Simulation summary

Ca2Pd2Ge (Fdd2), at the r2SCAN equilibrium geometry, lattice constants ordered c < a < b
functional: r2SCAN + Boltzmann transport with a constant mean free path
remark: not checked against measurements
transverse orbital magnetoresistance Δρ/ρ (averaged over three axes, with field times mean free path at 100 T nm): 3.5 %
transverse orbital magnetoresistance Δρ/ρ (averaged over three axes, with field times mean free path at 1000 T nm): 130 %
longitudinal orbital magnetoresistance Δρ/ρ (averaged over three axes, with field times mean free path at 100 T nm): 1.6 %
longitudinal orbital magnetoresistance Δρ/ρ (averaged over three axes, with field times mean free path at 1000 T nm): 18 %

orthorhombic TNSe, r²SCAN geometry, a < b < c setting
functional: HSE06 + Boltzmann transport with a constant mean free path
remark: not checked against measurements; without dispersion, so weakly bound layers or chains may lie too far apart; its Fermi surface is small, so slight doping could change this greatly
transverse orbital magnetoresistance Δρ/ρ (averaged over three axes, with field times mean free path at 100 T nm): 7.4 %
transverse orbital magnetoresistance Δρ/ρ (averaged over three axes, with field times mean free path at 1000 T nm): 110 %
longitudinal orbital magnetoresistance Δρ/ρ (averaged over three axes, with field times mean free path at 100 T nm): 2.9 %
longitudinal orbital magnetoresistance Δρ/ρ (averaged over three axes, with field times mean free path at 1000 T nm): 16 %

NbNiB2 (Pnma), r²SCAN geometry, b < a < c setting
functional: HSE06 + Boltzmann transport with a constant mean free path
remark: not checked against measurements
transverse orbital magnetoresistance Δρ/ρ (averaged over three axes, with field times mean free path at 100 T nm): 2.2 %
transverse orbital magnetoresistance Δρ/ρ (averaged over three axes, with field times mean free path at 1000 T nm): 41 %
longitudinal orbital magnetoresistance Δρ/ρ (averaged over three axes, with field times mean free path at 100 T nm): 0.85 %
longitudinal orbital magnetoresistance Δρ/ρ (averaged over three axes, with field times mean free path at 1000 T nm): 16 %

SrZn11 (I41/amd), structure optimized with r2SCAN
functional: LAK + Boltzmann transport with a constant mean free path
remark: not checked against measurements
transverse orbital magnetoresistance Δρ/ρ (averaged over three axes, with field times mean free path at 100 T nm): 3.2 %
transverse orbital magnetoresistance Δρ/ρ (averaged over three axes, with field times mean free path at 1000 T nm): 59 %
longitudinal orbital magnetoresistance Δρ/ρ (averaged over three axes, with field times mean free path at 100 T nm): 1.6 %
longitudinal orbital magnetoresistance Δρ/ρ (averaged over three axes, with field times mean free path at 1000 T nm): 17 %

CaPtGe2 (Immm), r2SCAN structure, axes a < b < c
functional: PBEsol + Boltzmann transport with a constant mean free path
remark: not checked against measurements
transverse orbital magnetoresistance Δρ/ρ (averaged over three axes, with field times mean free path at 100 T nm): 2.7 %
transverse orbital magnetoresistance Δρ/ρ (averaged over three axes, with field times mean free path at 1000 T nm): 60 %
longitudinal orbital magnetoresistance Δρ/ρ (averaged over three axes, with field times mean free path at 100 T nm): 1.4 %
longitudinal orbital magnetoresistance Δρ/ρ (averaged over three axes, with field times mean free path at 1000 T nm): 27 %

vanadium metal (Im-3m), structure optimized with r2SCAN
functional: HSE06 + Boltzmann transport with a constant mean free path
remark: not checked against measurements
transverse orbital magnetoresistance Δρ/ρ (averaged over three axes, with field times mean free path at 100 T nm): 0.14 %
transverse orbital magnetoresistance Δρ/ρ (averaged over three axes, with field times mean free path at 1000 T nm): 8.0 %
longitudinal orbital magnetoresistance Δρ/ρ (averaged over three axes, with field times mean free path at 100 T nm): 0.060 %
longitudinal orbital magnetoresistance Δρ/ρ (averaged over three axes, with field times mean free path at 1000 T nm): 2.2 %

NbRh (P2/m), r²SCAN geometry, b < a < c setting
functional: r2SCAN + Boltzmann transport with a constant mean free path
remark: not checked against measurements; the lattice has imaginary phonons at 295 K in one or more functionals
transverse orbital magnetoresistance Δρ/ρ (averaged over three axes, with field times mean free path at 100 T nm): 1.9 %
transverse orbital magnetoresistance Δρ/ρ (averaged over three axes, with field times mean free path at 1000 T nm): 47 %
longitudinal orbital magnetoresistance Δρ/ρ (averaged over three axes, with field times mean free path at 100 T nm): 0.74 %
longitudinal orbital magnetoresistance Δρ/ρ (averaged over three axes, with field times mean free path at 1000 T nm): 16 %

BaZnPb (P63/mmc), structure optimized with r2SCAN
functional: PBEsol + Boltzmann transport with a constant mean free path
remark: not checked against measurements
transverse orbital magnetoresistance Δρ/ρ (averaged over three axes, with field times mean free path at 100 T nm): 1.8 %
transverse orbital magnetoresistance Δρ/ρ (averaged over three axes, with field times mean free path at 1000 T nm): 79 %
longitudinal orbital magnetoresistance Δρ/ρ (averaged over three axes, with field times mean free path at 100 T nm): 0.18 %
longitudinal orbital magnetoresistance Δρ/ρ (averaged over three axes, with field times mean free path at 1000 T nm): 2.7 %

SrPtGe (P213), structure optimized with r2SCAN
functional: r2SCAN + Boltzmann transport with a constant mean free path
remark: not checked against measurements
transverse orbital magnetoresistance Δρ/ρ (averaged over three axes, with field times mean free path at 100 T nm): 0.97 %
transverse orbital magnetoresistance Δρ/ρ (averaged over three axes, with field times mean free path at 1000 T nm): 44 %
longitudinal orbital magnetoresistance Δρ/ρ (averaged over three axes, with field times mean free path at 100 T nm): 0.39 %
longitudinal orbital magnetoresistance Δρ/ρ (averaged over three axes, with field times mean free path at 1000 T nm): 8.2 %

BaRu3Sn6 (Cmcm), at the r2SCAN equilibrium geometry, lattice constants ordered c < a < b
functional: HSE06 + Boltzmann transport with a constant mean free path
remark: not checked against measurements
transverse orbital magnetoresistance Δρ/ρ (averaged over three axes, with field times mean free path at 100 T nm): 2.2 %
transverse orbital magnetoresistance Δρ/ρ (averaged over three axes, with field times mean free path at 1000 T nm): 76 %
longitudinal orbital magnetoresistance Δρ/ρ (averaged over three axes, with field times mean free path at 100 T nm): 0.63 %
longitudinal orbital magnetoresistance Δρ/ρ (averaged over three axes, with field times mean free path at 1000 T nm): 13 %

L12 TiPt3 (Pm-3m), structure optimized with r2SCAN
functional: LAK + Boltzmann transport with a constant mean free path
remark: not checked against measurements
transverse orbital magnetoresistance Δρ/ρ (averaged over three axes, with field times mean free path at 100 T nm): 2.6 %
transverse orbital magnetoresistance Δρ/ρ (averaged over three axes, with field times mean free path at 1000 T nm): 74 %
longitudinal orbital magnetoresistance Δρ/ρ (averaged over three axes, with field times mean free path at 100 T nm): 0.37 %
longitudinal orbital magnetoresistance Δρ/ρ (averaged over three axes, with field times mean free path at 1000 T nm): 5.9 %

high-pressure monoclinic niobium trisulphide, r²SCAN geometry, b < a < c setting
functional: LAK + Boltzmann transport with a constant mean free path
remark: not checked against measurements; without dispersion, so weakly bound layers or chains may lie too far apart
transverse orbital magnetoresistance Δρ/ρ (averaged over three axes, with field times mean free path at 100 T nm): 2.2 %
transverse orbital magnetoresistance Δρ/ρ (averaged over three axes, with field times mean free path at 1000 T nm): 140 %
longitudinal orbital magnetoresistance Δρ/ρ (averaged over three axes, with field times mean free path at 100 T nm): 1.2 %
longitudinal orbital magnetoresistance Δρ/ρ (averaged over three axes, with field times mean free path at 1000 T nm): 36 %

Mg2Hg (Pnma), r2SCAN structure, axes b < a < c
functional: r2SCAN + Boltzmann transport with a constant mean free path
remark: not checked against measurements
transverse orbital magnetoresistance Δρ/ρ (averaged over three axes, with field times mean free path at 100 T nm): 4.8 %
transverse orbital magnetoresistance Δρ/ρ (averaged over three axes, with field times mean free path at 1000 T nm): 86 %
longitudinal orbital magnetoresistance Δρ/ρ (averaged over three axes, with field times mean free path at 100 T nm): 2.7 %
longitudinal orbital magnetoresistance Δρ/ρ (averaged over three axes, with field times mean free path at 1000 T nm): 37 %

YCo2B2 (I4/mmm), structure optimized with r2SCAN
functional: PBEsol + Boltzmann transport with a constant mean free path
remark: not checked against measurements
transverse orbital magnetoresistance Δρ/ρ (averaged over three axes, with field times mean free path at 100 T nm): 0.40 %
transverse orbital magnetoresistance Δρ/ρ (averaged over three axes, with field times mean free path at 1000 T nm): 14 %
longitudinal orbital magnetoresistance Δρ/ρ (averaged over three axes, with field times mean free path at 100 T nm): 0.12 %
longitudinal orbital magnetoresistance Δρ/ρ (averaged over three axes, with field times mean free path at 1000 T nm): 3.0 %

SrRh2Ge2 (I4/mmm), structure optimized with r2SCAN
functional: r2SCAN + Boltzmann transport with a constant mean free path
remark: not checked against measurements
transverse orbital magnetoresistance Δρ/ρ (averaged over three axes, with field times mean free path at 100 T nm): 0.67 %
transverse orbital magnetoresistance Δρ/ρ (averaged over three axes, with field times mean free path at 1000 T nm): 18 %
longitudinal orbital magnetoresistance Δρ/ρ (averaged over three axes, with field times mean free path at 100 T nm): 0.14 %
longitudinal orbital magnetoresistance Δρ/ρ (averaged over three axes, with field times mean free path at 1000 T nm): 3.8 %

Chevrel phase CdMo6Se8, structure optimized with r2SCAN
functional: r2SCAN + Boltzmann transport with a constant mean free path
remark: not checked against measurements
transverse orbital magnetoresistance Δρ/ρ (averaged over three axes, with field times mean free path at 100 T nm): 2.0 %
transverse orbital magnetoresistance Δρ/ρ (averaged over three axes, with field times mean free path at 1000 T nm): 55 %
longitudinal orbital magnetoresistance Δρ/ρ (averaged over three axes, with field times mean free path at 100 T nm): 1.2 %
longitudinal orbital magnetoresistance Δρ/ρ (averaged over three axes, with field times mean free path at 1000 T nm): 27 %

LuGe2 (Cmcm), r2SCAN structure, axes c < a < b
functional: r2SCAN + Boltzmann transport with a constant mean free path
remark: not checked against measurements
transverse orbital magnetoresistance Δρ/ρ (averaged over three axes, with field times mean free path at 100 T nm): 2.0 %
transverse orbital magnetoresistance Δρ/ρ (averaged over three axes, with field times mean free path at 1000 T nm): 47 %
longitudinal orbital magnetoresistance Δρ/ρ (averaged over three axes, with field times mean free path at 100 T nm): 0.94 %
longitudinal orbital magnetoresistance Δρ/ρ (averaged over three axes, with field times mean free path at 1000 T nm): 20 %

ordered ZrSb0.5P0.5 (P63/mmc), structure optimized with r2SCAN
functional: LAK + Boltzmann transport with a constant mean free path
remark: not checked against measurements
transverse orbital magnetoresistance Δρ/ρ (averaged over three axes, with field times mean free path at 100 T nm): 4.4 %
transverse orbital magnetoresistance Δρ/ρ (averaged over three axes, with field times mean free path at 1000 T nm): 110 %
longitudinal orbital magnetoresistance Δρ/ρ (averaged over three axes, with field times mean free path at 100 T nm): 2.6 %
longitudinal orbital magnetoresistance Δρ/ρ (averaged over three axes, with field times mean free path at 1000 T nm): 33 %

Mg4Rh7P6 (Im-3m), structure optimized with r2SCAN
functional: r2SCAN + Boltzmann transport with a constant mean free path
remark: not checked against measurements
transverse orbital magnetoresistance Δρ/ρ (averaged over three axes, with field times mean free path at 100 T nm): 1.2 %
transverse orbital magnetoresistance Δρ/ρ (averaged over three axes, with field times mean free path at 1000 T nm): 25 %
longitudinal orbital magnetoresistance Δρ/ρ (averaged over three axes, with field times mean free path at 100 T nm): 0.54 %
longitudinal orbital magnetoresistance Δρ/ρ (averaged over three axes, with field times mean free path at 1000 T nm): 11 %

Nb2Te3 (C2/m), r2SCAN-relaxed structure, b < c < a
functional: HSE06 + Boltzmann transport with a constant mean free path
remark: not checked against measurements; without dispersion, so weakly bound layers or chains may lie too far apart
transverse orbital magnetoresistance Δρ/ρ (averaged over three axes, with field times mean free path at 100 T nm): 3.8 %
transverse orbital magnetoresistance Δρ/ρ (averaged over three axes, with field times mean free path at 1000 T nm): 88 %
longitudinal orbital magnetoresistance Δρ/ρ (averaged over three axes, with field times mean free path at 100 T nm): 2.6 %
longitudinal orbital magnetoresistance Δρ/ρ (averaged over three axes, with field times mean free path at 1000 T nm): 42 %

Sc2Ru12P7 (P-6), r2SCAN structure
functional: LAK + Boltzmann transport with a constant mean free path
remark: not checked against measurements
transverse orbital magnetoresistance Δρ/ρ (averaged over three axes, with field times mean free path at 100 T nm): 2.0 %
transverse orbital magnetoresistance Δρ/ρ (averaged over three axes, with field times mean free path at 1000 T nm): 54 %
longitudinal orbital magnetoresistance Δρ/ρ (averaged over three axes, with field times mean free path at 100 T nm): 1.1 %
longitudinal orbital magnetoresistance Δρ/ρ (averaged over three axes, with field times mean free path at 1000 T nm): 25 %

Ti2InC MAX phase, structure optimized with r2SCAN
functional: LAK + Boltzmann transport with a constant mean free path
remark: not checked against measurements
transverse orbital magnetoresistance Δρ/ρ (averaged over three axes, with field times mean free path at 100 T nm): 0.91 %
transverse orbital magnetoresistance Δρ/ρ (averaged over three axes, with field times mean free path at 1000 T nm): 36 %
longitudinal orbital magnetoresistance Δρ/ρ (averaged over three axes, with field times mean free path at 100 T nm): 0.19 %
longitudinal orbital magnetoresistance Δρ/ρ (averaged over three axes, with field times mean free path at 1000 T nm): 2.4 %

SrPd2As2 (I4/mmm), structure optimized with r2SCAN
functional: r2SCAN + spin-orbit coupling + Boltzmann transport with a constant mean free path
remark: not checked against measurements
transverse orbital magnetoresistance Δρ/ρ (averaged over three axes, with field times mean free path at 100 T nm): 0.57 %
transverse orbital magnetoresistance Δρ/ρ (averaged over three axes, with field times mean free path at 1000 T nm): 20 %
longitudinal orbital magnetoresistance Δρ/ρ (averaged over three axes, with field times mean free path at 100 T nm): 0.19 %
longitudinal orbital magnetoresistance Δρ/ρ (averaged over three axes, with field times mean free path at 1000 T nm): 8.3 %

YNiGa (Pnma), r2SCAN structure, axes b < a < c
functional: PBEsol + Boltzmann transport with a constant mean free path
remark: not checked against measurements
transverse orbital magnetoresistance Δρ/ρ (averaged over three axes, with field times mean free path at 100 T nm): 2.3 %
transverse orbital magnetoresistance Δρ/ρ (averaged over three axes, with field times mean free path at 1000 T nm): 50 %
longitudinal orbital magnetoresistance Δρ/ρ (averaged over three axes, with field times mean free path at 100 T nm): 1.4 %
longitudinal orbital magnetoresistance Δρ/ρ (averaged over three axes, with field times mean free path at 1000 T nm): 25 %

Sc4Ir7Ge6 (Im-3m), structure optimized with r2SCAN
functional: HSE06 + Boltzmann transport with a constant mean free path
remark: not checked against measurements
transverse orbital magnetoresistance Δρ/ρ (averaged over three axes, with field times mean free path at 100 T nm): 0.39 %
transverse orbital magnetoresistance Δρ/ρ (averaged over three axes, with field times mean free path at 1000 T nm): 20 %
longitudinal orbital magnetoresistance Δρ/ρ (averaged over three axes, with field times mean free path at 100 T nm): 0.32 %
longitudinal orbital magnetoresistance Δρ/ρ (averaged over three axes, with field times mean free path at 1000 T nm): 12 %

Y4PdGa12 (Im-3m), structure optimized with r2SCAN
functional: r2SCAN + spin-orbit coupling + Boltzmann transport with a constant mean free path
remark: not checked against measurements
transverse orbital magnetoresistance Δρ/ρ (averaged over three axes, with field times mean free path at 100 T nm): 8.4 %
transverse orbital magnetoresistance Δρ/ρ (averaged over three axes, with field times mean free path at 1000 T nm): 220 %
longitudinal orbital magnetoresistance Δρ/ρ (averaged over three axes, with field times mean free path at 100 T nm): 5.3 %
longitudinal orbital magnetoresistance Δρ/ρ (averaged over three axes, with field times mean free path at 1000 T nm): 44 %

Mg3Pd (P63/mmc), structure optimized with r2SCAN
functional: HSE06 + Boltzmann transport with a constant mean free path
remark: not checked against measurements
transverse orbital magnetoresistance Δρ/ρ (averaged over three axes, with field times mean free path at 100 T nm): 2.9 %
transverse orbital magnetoresistance Δρ/ρ (averaged over three axes, with field times mean free path at 1000 T nm): 47 %
longitudinal orbital magnetoresistance Δρ/ρ (averaged over three axes, with field times mean free path at 100 T nm): 1.6 %
longitudinal orbital magnetoresistance Δρ/ρ (averaged over three axes, with field times mean free path at 1000 T nm): 25 %

famatinite-type Cu3AsSe4, structure optimized with r2SCAN
functional: r2SCAN + spin-orbit coupling + Boltzmann transport with a constant mean free path
remark: not checked against measurements
transverse orbital magnetoresistance Δρ/ρ (averaged over three axes, with field times mean free path at 100 T nm): 2.0 %
transverse orbital magnetoresistance Δρ/ρ (averaged over three axes, with field times mean free path at 1000 T nm): 69 %
longitudinal orbital magnetoresistance Δρ/ρ (averaged over three axes, with field times mean free path at 100 T nm): 1.5 %
longitudinal orbital magnetoresistance Δρ/ρ (averaged over three axes, with field times mean free path at 1000 T nm): 25 %

LiIrIn2 (Fm-3m), structure optimized with r2SCAN
functional: HSE06 + Boltzmann transport with a constant mean free path
remark: not checked against measurements
transverse orbital magnetoresistance Δρ/ρ (averaged over three axes, with field times mean free path at 100 T nm): 0.36 %
transverse orbital magnetoresistance Δρ/ρ (averaged over three axes, with field times mean free path at 1000 T nm): 14 %
longitudinal orbital magnetoresistance Δρ/ρ (averaged over three axes, with field times mean free path at 100 T nm): 0.29 %
longitudinal orbital magnetoresistance Δρ/ρ (averaged over three axes, with field times mean free path at 1000 T nm): 10 %

Ca2In (Pnma), r²SCAN geometry, b < a < c setting
functional: LAK + Boltzmann transport with a constant mean free path
remark: not checked against measurements
transverse orbital magnetoresistance Δρ/ρ (averaged over three axes, with field times mean free path at 100 T nm): 3.5 %
transverse orbital magnetoresistance Δρ/ρ (averaged over three axes, with field times mean free path at 1000 T nm): 94 %
longitudinal orbital magnetoresistance Δρ/ρ (averaged over three axes, with field times mean free path at 100 T nm): 1.5 %
longitudinal orbital magnetoresistance Δρ/ρ (averaged over three axes, with field times mean free path at 1000 T nm): 24 %

LuIr3B2 (P6/mmm), r2SCAN structure
functional: HSE06 + Boltzmann transport with a constant mean free path
remark: not checked against measurements
transverse orbital magnetoresistance Δρ/ρ (averaged over three axes, with field times mean free path at 100 T nm): 1.6 %
transverse orbital magnetoresistance Δρ/ρ (averaged over three axes, with field times mean free path at 1000 T nm): 53 %
longitudinal orbital magnetoresistance Δρ/ρ (averaged over three axes, with field times mean free path at 100 T nm): 0.66 %
longitudinal orbital magnetoresistance Δρ/ρ (averaged over three axes, with field times mean free path at 1000 T nm): 11 %

ZrGeTe (P4/nmm), structure optimized with r2SCAN
functional: r2SCAN + Boltzmann transport with a constant mean free path
remark: not checked against measurements
transverse orbital magnetoresistance Δρ/ρ (averaged over three axes, with field times mean free path at 100 T nm): 3.8 %
transverse orbital magnetoresistance Δρ/ρ (averaged over three axes, with field times mean free path at 1000 T nm): 120 %
longitudinal orbital magnetoresistance Δρ/ρ (averaged over three axes, with field times mean free path at 100 T nm): 2.9 %
longitudinal orbital magnetoresistance Δρ/ρ (averaged over three axes, with field times mean free path at 1000 T nm): 56 %